W3Fe (R-3m) was studied in revPBE (remark: doubtful: it includes the strain energy of another functional's geometry), where its formation energy equals 0.16 eV per atom.
PbAl2BaO6 (R32, rhombohedral) was studied in SevenNet-l3i5+D3(BJ) (machine-learned potential), where its formation energy equals -2.29 eV per atom.
Within GGA-PBEsol, HfMg7 (Fm-3m, cubic) (remark: doubtful: it includes the strain energy of another functional's geometry) is found to have a formation energy of 0.10 eV per atom.
ReMo2NbS8 (P-6m2, hexagonal) was studied in PET-OMat-S (machine-learned potential) (remark: doubtful: it includes the strain energy of another functional's geometry), where its formation energy equals -0.74 eV per atom.
Within r²SCAN, SnNiAg2 (Pmm2, orthorhombic) (remark: doubtful: it includes the strain energy of another functional's geometry) is found to have a formation energy of 0.11 eV per atom.
Within MACE-MPA-0 (machine-learned potential), GaCaSrSbO6 (I-4, tetragonal) is found to have a formation energy of -2.37 eV per atom.
Ba3Ga3Si2NbO14 (P321, trigonal) was studied in GGA-PBEsol, where its formation energy equals -2.69 eV per atom.
Within GGA-PBEsol, IrTaBa2O6 (P4/mmm, tetragonal) is found to have a formation energy of -2.45 eV per atom.
Within rSCAN, Mo3WTe8 (Pmm2, orthorhombic) (remark: doubtful: it includes the strain energy of another functional's geometry) is found to have a formation energy of -0.27 eV per atom.
P2CO5 (Imm2, orthorhombic) was studied in PBE+D3(BJ), where its formation energy equals -0.85 eV per atom.
Within GGA-PBE, SnInLa4Ge4 (P4/m, tetragonal) is found to have a formation energy of -0.79 eV per atom.
Within PET-OMat-S (machine-learned potential), NbLiNaSe2 (P3m1, trigonal) is found to have a formation energy of -0.69 eV per atom.
Ni2TiZrSi4 (Pm, monoclinic) was studied in rSCAN (remark: doubtful: it includes the strain energy of another functional's geometry), where its formation energy equals -0.57 eV per atom.
AlGaInAs3 (P3m1, trigonal) was studied in PET-MAD-S 1.6 (machine-learned potential), where its formation energy equals -0.46 eV per atom.
BiPb2ScO6 (Amm2, orthorhombic) was studied in SevenNet-l3i5 (machine-learned potential), where its formation energy equals -1.58 eV per atom.
Within r²SCAN, K2BrI (P4/mmm, tetragonal) is found to have a formation energy of -1.95 eV per atom.
Ba2C (R-3m, rhombohedral) was studied in r2SCAN+D3(BJ), where its formation energy equals 0.44 eV per atom.
SnGe3Se2Te2 (C2/m, monoclinic) was studied in GGA-PBEsol, where its formation energy equals -0.20 eV per atom.
GeSc2S2Te2 (R3m, rhombohedral) was studied in r²SCAN (remark: doubtful: it includes the strain energy of another functional's geometry), where its formation energy equals -0.57 eV per atom.
InB3N4 (P-6m2, hexagonal) was studied in rev-vdW-DF2, where its formation energy equals 0.75 eV per atom.
Within DFT-LDA, Na2S (disodium sulfide) (P6_3/mmc, hexagonal) is found to have a formation energy of -1.07 eV per atom. As measured, Na2S (Fm-3m) has a formation enthalpy of -92.4 kcal/mol (298 K).
WNbC2 (P-6m2, hexagonal) was studied in GGA-PBEsol, where its formation energy equals -0.16 eV per atom.
Within PET-MAD-S 1.6 (machine-learned potential), HfGe5N8 (I-4) is found to have a formation energy of -0.35 eV per atom.
BaB2VO6 (R-3, rhombohedral) was studied in PBE+U, where its formation energy equals -2.92 eV per atom.
Within PET-OMat-S (machine-learned potential), Si3Sb4 (P31c) is found to have a formation energy of 0.30 eV per atom.
CdPbSe2 (Pmn2_1, orthorhombic) was studied in r²SCAN (remark: doubtful: it includes the strain energy of another functional's geometry), where its formation energy equals -0.61 eV per atom.
ZrBa4O6 (R-3c, rhombohedral) was studied in GGA-PBE (remark: doubtful: it includes the strain energy of another functional's geometry), where its formation energy equals -2.79 eV per atom.
Within GGA-PBE, ZrTiAs2 (P-6m2) (P-6m2 order with 9% unlike pairs) (remark: doubtful: it includes the strain energy of another functional's geometry) is found to have a formation energy of -1.02 eV per atom.
NbWS2Te2 (P-6m2, hexagonal) was studied in PBE+D3(BJ), where its formation energy equals -0.58 eV per atom.
VTaN2 (P-6m2, hexagonal) was studied in GGA-PBE, where its formation energy equals -1.12 eV per atom.
An isolated sheet of NbCoSe4 was studied in GGA-PBEsol, where its formation energy equals -0.52 eV per atom.
AuGa3 (Amm2) was studied in GGA-PBEsol, where its formation energy equals -0.07 eV per atom.